We ran vdW-DF2 on Mg4SnTeSe4 [Cm] (remark: doubtful: it includes the strain energy of another functional's geometry) and found that its energy of mixing from Mg4SnTe5 and Mg4SnSe5 in the Imm2 structure is 19.72 meV/atom.